Simulation summary

formula  case  theory  remark  result
Pca2_1 HfO2 (001) slab in vacuum (6 cation layers)  c polar, 52 Å² 1×2 cell, 2 × (OH⁻ on the P+ surface, H⁺ on the P− surface), 1 Ca replacing Hf in the outermost cation layer at P+, 1 oxygen vacancy per cell  r2SCAN+rVV10  not checked against measurements; sensitive to the arrangement of H  change in the vacuum level difference across the slab relative to the undoped slab (positively polarised face minus negatively polarised face) 0.81 eV
reaction NiCl2* + H* → NiCl* + HCl* on the Al/Ni-terminated NiAl(110) surface  -  harmonic transition-state theory on RPBE//rev-vdW-DF2  -  common logarithm of the rate constant of the forward reaction in s⁻¹ per site, at 200 °C and unit coverages 1.2; common logarithm of the rate constant of the forward reaction in s⁻¹ per site, at 300 °C and unit coverages 3.5; common logarithm of the rate constant of the forward reaction in s⁻¹ per site, at 400 °C and unit coverages 5.1; log10 of the reverse rate constant in s⁻¹ at 300 °C, per site at unit coverages 11.0
gaseous W(O)H2⁺  doublet, cation of: dihydridooxotungsten  ωB97X-D3(BJ)  -  q_Hirshfeld(W) 1.12 e; q_Hirshfeld(O) -0.12 e; Hirshfeld charge per H atom 0.00 e; net Hirshfeld spin population at the W site 1.02; net Hirshfeld spin population at the O site -0.04; Hirshfeld spin density on each hydrogen atom 0.01
amorphous-phase InGaZnO4  O atom (bonded to 1 In, 1 Ga and 1 Zn; 2.84 Å from the defect) at an O vacancy holding one H (charge +1; as H on metal; the missing O was bonded to 2 In, 1 Ga and 1 Zn; nearest metals In at 2.0 Å, Zn at 2.1 Å, Ga at 2.2 Å, In at 2.8 Å and Zn at 3.2 Å)  r2SCAN  not checked against measurements; a learned potential made the glass; without the cell's charged background, about 0.2 eV higher per unit of positive charge; with the core hole its sign may differ  O 1s BE shift (initial state only) vs. mean O BE of the defect-free film -0.17 eV; O 1s BE shift (initial state only, same atom, defective minus pristine) 0.08 eV
VOCl3 + BH3 → VH(BH2O)Cl3 (addition, gas phase)  -  ωB97M-V//ωB97X-D3(BJ)  not checked against measurements; one step's saddle wasn't found in DFT  TS enthalpy at 298 K relative to separated reactants (singlet pathway, step 2 of 2) -5.6 kJ/mol
gas-phase dissociative electron attachment e⁻ + TiCl3(NEt2) → TiCl2(NEt2)⁻ + Cl  -  r2SCAN-D4//ωB97X-D3(BJ)  not checked against measurements  thermochemical threshold Eth(0 K) 3.34 eV
amorphous TiO2 with 4.1 OH per nm²  reaction O-H* + RuCp2 → O-Ru(C5H5)* + CpH (RuCp2 = bis(cyclopentadienyl)ruthenium), 1.46 nm² cell  HSE06-D3(BJ)//r2SCAN+rVV10  not checked against measurements; one patch of a glass that a learned potential made  final-state energy with products adsorbed, relative to reactants at infinite separation 0.56 eV; energy of the separated products relative to the separated reactants 0.89 eV; E_des of the gaseous product 0.33 eV
dissociative electron attachment to gas-phase GaF2Cl yielding GaFCl⁻ + F  -  CCSD(T)//ωB97X-D3(BJ)  not checked against measurements  thermochemical threshold Eth(0 K) 2.25 eV